A (11-20) slab of ordered Ge0.1Si0.9C in P3m1 was studied in r2SCAN, where its ionization potential (IP) equals 5.54 eV.
Within PBEsol, Mg3Hf2N4 (magnesium hafnium nitride) in R-3m is found to have a V/N of 12.3 Å³/atom.